wurtzite GaN (P63mc), Fe on Ga's site next to interstitial H, net spin 5 μB at charge +1 and 4 μB at charge 0, in a metastable form at charge 0 | DD-r2SCAN (remark: a lower electronic state was found; such values missed their lab check) | Franck–Condon shift d_FC in charge state +1, from the geometry of charge state 0: 0.73 eV | Huang–Rhys factor on the q = +1 potential energy surface, starting from the q = 0 structure: 23 | effective harmonic phonon energy of the q = +1 potential energy curve in the +1/0 configuration coordinate diagram: 27 meV | Franck–Condon shift d_FC in charge state 0, from the geometry of charge state +1: 0.98 eV | Huang–Rhys factor on the q = 0 potential energy surface, starting from the q = +1 structure: 29 | effective harmonic phonon energy of the q = 0 potential energy curve in the +1/0 configuration coordinate diagram: 30 meV
gaseous GaOI, name: iodooxogallium | binary-encounter-Bethe (BEB) theory on G0W0 levels//ωB97X-D3(BJ) (remark: not checked against measurements) | total EI cross section (12 eV): 0.508 Å² | total EI cross section (15 eV): 2.07 Å² | total EI cross section (20 eV): 4.37 Å² | total EI cross section (30 eV): 7.11 Å² | total EI cross section (50 eV): 9.21 Å² | total EI cross section (70 eV): 9.58 Å²